CuSbS (space group Pnma, #62) by r²SCAN => shear modulus G 26.8 GPa, modulus of elasticity in tension 70.4 GPa, Poisson's ratio 0.31, volumetric mass density 5.36 g/cm3, bulk modulus B 63.1 GPa, universal elastic anisotropy (A_U) 0.94
CrMo₄W₄ (space group Fmmm, #69) by r²SCAN => shear modulus G 139 GPa, modulus of elasticity in tension 360 GPa, Poisson's ratio 0.29, volumetric mass density 14.1 g/cm3, bulk modulus B 291 GPa, universal elastic anisotropy (A_U) 0.11
PtY₄Se₃ (space group I4/mmm, #139) by r²SCAN => shear modulus G 37.7 GPa, modulus of elasticity in tension 96.7 GPa, Poisson's ratio 0.28, volumetric mass density 6.72 g/cm3, bulk modulus B 74.6 GPa, universal elastic anisotropy (A_U) 0.83
Mn₃Ca₈N₈ (space group C2/m, #12) by r²SCAN => shear modulus G 46.3 GPa, modulus of elasticity in tension 116 GPa, Poisson's ratio 0.26, volumetric mass density 3.25 g/cm3, bulk modulus B 77.7 GPa, universal elastic anisotropy (A_U) 0.20